First-principles data

HSE06+D3 run on ZrSnO3 in R-3, #148 finished: calculated VBM–CBM gap = 2.82 eV
r²SCAN+rVV10 run on TeSe in P3121, #152 finished: bulk modulus B = 22 GPa
PBEsol+DMFT at 600 K, paramagnetic run on Ti4SiN3 in P63/mmc, #194 finished: DMFT mass renormalization = 1.17, γ per formula unit (DMFT) = 10.4 mJ/(mol K²), instantaneous local moment from dynamical mean-field theory = 1.544 μB, long-time local moment from DMFT = 0.10 μB, calculated paramagnetic-phase band gap from dynamical mean-field theory = 0.0 eV
DFT (r2SCAN) run on Mn2Fe3Al in Cmmm, #65 finished: formation enthalpy = -0.08 eV atom⁻¹
DFT (r2SCAN) run on ordered Hf0.25Ti0.75 in P6/mmm, #191 finished: maximum local magnetic moment = 0.73 μB, μ_0M_s = 0.00 T, magnitude of the spin polarisation of the Fermi-level density of states = 0.00 %, energy gain of the FM state over the most stable alternative spin configuration = -13 meV per magnetic atom
diffusion Monte Carlo on cohesion (with LDA's fixed nodes, against r²SCAN) run on chalcopyrite-type LiPN2 finished: change in cohesive energy on going from DFT to diffusion QMC = 0.04 eV atom⁻¹
DFT (r2SCAN) run on Li3SrPd in P-1 finished: formation enthalpy = -0.23 eV atom⁻¹
r²SCAN+DMFT at 600 K with a fixed double counting, paramagnetic run on GdCo2B6 in Immm, #71 finished: calculated paramagnetic-phase band gap from dynamical mean-field theory = 0.0 eV, DMFT mass renormalization = 1.20, γ per formula unit (DMFT) = 6.7 mJ/(mol K²), maximum root-mean-square z component of the instantaneous local moment in DMFT = 1.39 μB, largest screened local moment along one axis from paramagnetic DMFT = 0.10 μB
DFT (r2SCAN) run on Y2ScFeGe3 in C2/m, #12 finished: mass density = 5.87 g/cm³, energy relative to competing phases = 66 meV atom⁻¹, cohesive energy of the solid = 4.84 eV atom⁻¹, DOS at the Fermi level = 0.40 per eV per atom
r²SCAN+U run on copper(III) oxide in R-3c, #167 finished: bulk modulus B = 204 GPa
r²SCAN+U run on SrPbMnS4 in Fdd2, #43 finished: average volume per atom = 26.2 Å3/atom
DFT (r2SCAN) run on NaCo2S4 in Pm, #6, (11-2) slab, without spin polarization finished: E_surf = 0.41 J m⁻²